We ran PBEsol on the barium lanthanum aluminum oxide BaLaAlO$_{4}$ (I4mm) and found that its volume is 13.3 Å³/atom.
We ran r2SCAN on SrAl2PbO6 (P4/mmm) (at 1.5 GPa) and found that its density of states within about 0.2 eV of the Fermi level is 0.487 states/eV per atom.
We ran PBEsol on the titanium tin oxide TiSnO$_{4}$ (Cmmm) (at the lattice parameters of GeSnO$_{4}$) (remark: doubtful; without LO-TO splitting) and found that its highest zone-center phonon is 822 cm-1.
When the magnesium zinc oxide Mg$_{2}$ZnO$_{3}$ (C2/m) (biaxial ε$_{∥}$ = -1%, (010) plane) is calculated with PBEsol, the volume is 9.4 Å³/atom.